Computed values

## InSnI3 [C2/m]
HISS+SOC results
electron band mass: 0.41 m0

## CdZnSi2As4 [I-4]
PBEsol results
electron band mass: 0.06 m0

## In2S5 [C2/m]
rev-vdW-DF2 results
electron band mass: 0.29 m0

## monoclinic Sr3CoC3P2N [Pm]
PBEsol results
electron band mass: 1.80 m0

## orthorhombic BaSrHfS4 [Cmmm]
r2SCAN+SOC results
remark: doubtful
electron band mass: 0.27 m0

## hexagonal ZrSe2 [P6_3mc], two-dimensional structure, thickness of 4 layers
LDA (VWN) results
remark: doubtful: the gap is so narrow that the bands may be inverted
electron band mass: 0.36 m0

## monoclinic AuAsO4 [C2/c]
r2SCAN+D3(BJ) results
electron band mass: 1.93 m0

## tetragonal Mg2CuInS4 [I-42m]
EV93 results
electron band mass: 0.27 m0

## SnGe2SiSe4S4 [P2]
PBEsol results
electron band mass: 0.47 m0

## orthorhombic GeO [Pca2_1]
HSE06 results
electron band mass: 0.84 m0

## Ca2CdAsBi [Cmc21]
r2SCAN results
electron band mass: 0.11 m0

## Hf2ZrS5Te [P1]
r2SCAN+D3(BJ) results
remark: doubtful
electron band mass: 0.61 m0

## rhombohedral CaIn2PbBr6 [R3]
LDA results
remark: doubtful
electron band mass: 1.15 m0

## triclinic PdSi3P2 [P1]
HSE06 results
electron band mass: 0.19 m0

## rhombohedral KCd2Zn2As3 [R-3m]
HSE12 results
electron band mass: 0.07 m0

## hexagonal La3MnInS7 [P6_3]
PBEsol results
remark: not the ground state; doubtful
electron band mass: 1.54 m0